Calculations on the recoil ejection of SiCl from the surface of Si0.5Ge0.5(100)-(2 × 1) with singly H-capped dimer atoms and 4.9 × 10¹⁴ cm⁻² of H replaced by Cl (1.22 nm² cell, 0 K, one simulation of a 7.965 eV kick along the outward normal to the whole SiCl unit, which is anchored by 3 Si-Ge bonds and whose Si sits 2.03 Å below the top atom) with r2SCAN molecular dynamics yield a magnetic moment summed over the atomic spheres of the SiCl at 12.22 fs of 0.00 μ_B, a magnetic moment summed over the atomic spheres of the SiCl at 23.82 fs of 0.00 μ_B, a magnetic moment summed over the atomic spheres of the SiCl at 36.7 fs of 0.00 μ_B, a magnetic moment summed over the atomic spheres of the SiCl at 54.3 fs of 0.07 μ_B, a magnetic moment summed over the atomic spheres of the SiCl at 74.1 fs of 0.00 μ_B and a magnetic moment summed over the atomic spheres of the SiCl at 96.1 fs of 0.00 μ_B.

With r2SCAN+rVV10, we obtain for the reaction O(surface) + 2 HF(g) → 2 F(surface) + H2O(g) on fluorinated m-HfO2(001) [7.6 bridging F nm⁻², 3.8 O nm⁻² → 2 F each] (surface area of 1.05 nm² per cell) (remark: not checked against measurements; the starting surface has a lower form) an average reaction energy from zero to this coverage of -1.86 eV and a mean reaction energy between 2.8 nm⁻² and this coverage of -1.73 eV.

With r2SCAN, we obtain for the Co_Cu-C_i pair in cubic Cu in Fm-3m (108-site cell, d_pair = 1.77 Å, 4 host neighbors in common, CN(C–Cu) = 5) (remark: not checked against measurements; the functionals find different magnetic states; a lower filling of the d orbitals may be missing) an Eb (positive if bound) of 0.554 eV.

Calculations on the reaction O-AlMe(OiPr)* + H2O2 → O-Al(OMe)(OiPr)* + H2O (oxidant's insertion; following O-H* + AlMe2(OiPr) → O-AlMe(OiPr)* + CH4; the grafted Al is bonded to one O and one OH of the surface) on hydroxylated α-Al2O3(0001) with 15.3 bridging OH/nm² (A = 1.37 nm² per surface cell) with transition-state theory on HSE06-D3(BJ)//r2SCAN+rVV10 (remark: not checked against measurements) yield a log10 of the reaction rate per free site in s⁻¹ from the gas at 1 Torr and 200 °C of -0.2, a log10 of the reaction rate per free site in s⁻¹ from the gas at 1 Torr and 300 °C of 0.0, a log10 of the reaction rate per free site in s⁻¹ from the gas at 1 Torr and 400 °C of 0.2, a log10 of the surface reaction rate constant in s⁻¹, starting from the adsorbed state, at 100 °C of -0.7, a log10 of the surface reaction rate constant in s⁻¹, starting from the adsorbed state, at 200 °C of 2.1 and a log10 of the surface reaction rate constant in s⁻¹, starting from the adsorbed state, at 300 °C of 3.9.

Calculations on the reaction Pt(CH3)2(CO)2(g) + 2 (CH3)2NNH2(g) → Pt(s) + 2 CH3NCH2(g) + 2 HCN(g) + 2 CO(g) + 5 H2(g) with CCSD(T) with measured sublimation enthalpies yield a ΔH(298 K) of reaction of 2.81 eV.

With harmonic transition-state theory on RPBE//rev-vdW-DF2, we obtain for the bond-breaking step (CH3)3CNH2* → CH3C(CH2)(CH3)NH2* + H* on chlorine-precovered rhodium (111), 6.0 Cl nm⁻² (in-plane cell area 1.01 nm²) (remark: the barrier may be too high, as the path starts above the reactants' lowest state; may be too fast, as any rise to the separated fragments isn't counted) a log10 of the forward rate coefficient in s⁻¹ at 200 °C of 1.5, a log10 of the forward rate coefficient in s⁻¹ at 300 °C of 3.4 and a log10 of the forward rate coefficient in s⁻¹ at 400 °C of 4.8.

Calculations on a H_i-Li_Be pair in wurtzite BeO in P63mc (most stable configuration of each charge state) with HSEsol (remark: not checked against measurements) yield a trap level Et − Ev (0/1+) of 0.09 eV, a ∂(ε(+1/0) − E_VBM)/∂P of 0 meV/GPa and a linear pressure coefficient of E_CBM − ε(+1/0) of 50 meV/GPa.

Calculations on a Mg_Si-B_C pair in 4H-SiC (4H polytype, charge -2, spin 1/2, on the quasi-cubic site of C and the quasi-cubic site of Si, about C3v symmetry, nucleus: Mg with 3 C at 2.07 Å and 1 B at 2.21 Å, part of the defect, 2.21 Å from the atom with the most spin) with HSE06 (remark: the isotropic part lacks core polarization) yield a ²⁵Mg HFC principal component Aii (smallest in magnitude) of -10.4 MHz, a principal value of A(²⁵Mg) with the second-largest magnitude of -10.4 MHz and a principal value of A(²⁵Mg) with the greatest magnitude of -24.5 MHz.

Calculations on a short-circuited Ir(001)/PbTiO3(001)/Ir(001) capacitor with a tetragonal P4mm film (16 cation planes thick, ending in TiO2 below and PbO above, fcc Ir strained to fit the film, abrupt single-domain model, polarized toward the top interface, at the interface that the polarization points toward) with r2SCAN+rVV10 (remark: not checked against measurements) yield an interfacial separation (outermost film cations to first electrode plane) of 2.69 Å, a rumpling of the electrode's first atomic plane of 0.04 Å, an areal Bader charge density of the nearer half of the electrode of -1.92 e/nm², a mean O Bader charge (outermost O sites of the film) of -1.15 e and a signed distance from the film's outermost cation plane to its outermost oxygen atom (outward positive) of -0.54 Å.

With RPBE//rev-vdW-DF2, we obtain for the reaction SiH3Cl* → SiH2Cl* + H* on Ni-terminated δ-Ni2Si(100) (axes b < a < c) precovered with 5.7 CO per nm² (in-plane cell area 1.05 nm²) (remark: the layer rearranges into a higher form than its reference, and a lower one may exist; the top lies below the separated reactants or products) an Ea,rev (from separately adsorbed products) of -0.03 eV, an energy of the activated complex relative to the reactant in the gas phase of -0.41 eV and a coverage-induced shift of the transition-state energy from its clean-surface value, both relative to the gas phase of 0.61 eV.

With PBEsol, we obtain for the band of the torsion of OH bonded to Si (one mode per cell) at the reacting site after the step O-HfBr3* + NH3 → O-HfBr2(NH2)* + HBr (earlier: HfBr4 binds at O-H and loses Br as HBr) on α-cristobalite SiO2(101) with 4.9 single silanols per nm² (1.6 nm² cell) (remark: not checked against measurements; another conformer than in r2SCAN+rVV10; the product may have lower forms; rough, from few k-points) a total in-plane IR intensity per cell (both components added) of 130 km/mol.

With HSE06, we obtain for a Si_Zr-Cl_O pair in baddeleyite (ZrO2) (q = 0, S = 1/2, 3-fold coordinated O site with a mean Zr–O distance of 2.09 Å, approximate C1 symmetry) (remark: this charge is never the stable one) a sum of Cl atomic spin populations of 0.01 electrons, a sum of O atomic spin populations of 0.29 electrons, a sum of Si atomic spin populations of 0.00 electrons and a sum of Zr atomic spin populations of 0.70 electrons.

Calculations on an As_Si-As_Si pair in Si (net spin moment: 0 μB for charge +2, 1 μB for charge +1) with r2SCAN (remark: the pair isn't bound at some charges) yield a configuration coordinate displacement ΔQ for the +2/+1 transition of 1.74 amu^½ Å and a maximum ionic displacement between the +2 and +1 charge states of 0.10 Å.

With HSE06, we obtain for a Si dangling bond (backed by three Si, a centre of the Pb family) with added SH near the interface of Si4O5N2/Si(001) interface (in the silicon, 0.9 Å away from interface 1) (remark: one site in one model; the site was built around H, so may be tight; a lower structure may be missing; not checked against measurements) a passivation reaction energy (negative if exothermic) exchanging atoms with orthorhombic S8 and H2 molecules (Fermi level at mid-gap of Si) of 0.14 eV and an energy of the passivation reaction consuming H2S and liberating 1/2 H2, for a Fermi level in the middle of the Si gap (negative values exothermic) of 0.57 eV.

Calculations on Ar migration by the interstitial mechanism in WC in P-6m2 (at rest Ar takes a site of C and pushes that atom out, in the fastest direction, nearly isotropic, under 1 bar of Ar, as if the solution stayed dilute and no compound formed) with PBEsol + harmonic transition-state theory on rescaled r2SCAN geometries and vibrations (remark: not checked against measurements; the small cell strains the interstitial, raising its energy; the small cell strains the saddle, raising its energy) yield a log₁₀ of the permeability Φ (atoms m⁻¹ s⁻¹) at 100 °C of -237.9, a log₁₀ of the permeability Φ (atoms m⁻¹ s⁻¹) at 400 °C of -125.0 and a log₁₀ of the permeability Φ (atoms m⁻¹ s⁻¹) at 800 °C of -72.6.

Calculations on interstitial Pt in Ta3N5 in Cmcm with HSE06 (remark: a lower state may be missing; spin-orbit coupling matters here, and is left out; less sure for a partly filled d or f shell; this method missed its lab check) yield a trap level Et − Ev (0/2+) of 1.51 eV and a trap depth Ec − Et (0/2+) of 0.76 eV.